Calculated properties

| formula | space group | system | theory | remark | result |
|---|---|---|---|---|---|
| NaCl-type LaTe | - | - | DFT-r2SCAN | - | magnetic moment per atom 0.00 Bohr magnetons per atom |
| hcp Zn | P6<sub>3</sub>/mmc | no spin | DFT-r2SCAN | - | formation energy per atom 0.00 eV atom⁻¹ |
| Fm-3m Cu(111) on Pnnm CaBr2(010), fit 2 | - | - | r2SCAN+rVV10 | - | minimum interfacial distance 2.60 Å; interface dipole barrier -0.0167 eV |
| cubic iridium triphosphide (110) on top of cubic germanium(110), coincidence cell 2 | - | - | r2SCAN+rVV10 with HSE06 band edges | - | valence band offset of IrP<sub>3</sub> with respect to Ge 0.547 eV; conduction band offset of IrP<sub>3</sub> with respect to Ge 0.572 eV |
| cubic cesium auride (110) on top of tetragonal copper indium diselenide (110) | - | - | r2SCAN+rVV10 with HSE06 band edges | - | valence band offset of CsAu with respect to CuInSe<sub>2</sub> -0.00811 eV; conduction band offset of CsAu with respect to CuInSe<sub>2</sub> 0.320 eV |
| body-centered tetragonal indium(101)/fcc actinium(100) | - | - | r2SCAN+rVV10 | - | ideal work of separation 1.68 J/m²; minimum interfacial distance 3.39 Å; work function difference (In minus Ac) 1.39 eV |
| CuPd(110)/thortveitite-structured scandium disilicate (111) interface | - | - | r2SCAN+rVV10 | - | interfacial distance 2.03 Å |
| cubic ErAuSn(100) on top of cubic sodium bromide (100) | - | - | r2SCAN+rVV10 with HSE06 band edges | 4f levels left out | valence band offset of ErAuSn with respect to NaBr 4.35 eV; conduction band offset of ErAuSn with respect to NaBr -0.959 eV |
| tetragonal calcium hydride chloride (001)/monoclinic gallium oxide (100) | - | - | r2SCAN+rVV10 | - | ideal work of separation 0.262 J/m²; minimum interfacial distance 3.09 Å; interface dipole barrier -0.407 eV |
| In2Se3-oct/BiITe bilayer | - | - | r2SCAN+rVV10 with HSE06 band edges | this method failed a lab check: barrier for holes | valence band offset of BiITe with respect to In<sub>2</sub>Se<sub>3</sub>-oct 0.989 eV |
| tetragonal iron(II) fluoride (101)/tetragonal magnesium fluoride (101) | - | - | r2SCAN+rVV10 | - | ideal work of separation 1.72 J/m²; minimum interfacial distance 1.99 Å; interface dipole barrier 0.0660 eV |
| antifluorite magnesium silicide (110) on top of cubic copper tantalum selenide (110) | - | - | r2SCAN+rVV10 with HSE06 band edges | - | valence band offset of Mg<sub>2</sub>Si with respect to Cu<sub>3</sub>TaSe<sub>4</sub> 1.26 eV; conduction band offset of Mg<sub>2</sub>Si with respect to Cu<sub>3</sub>TaSe<sub>4</sub> -0.595 eV |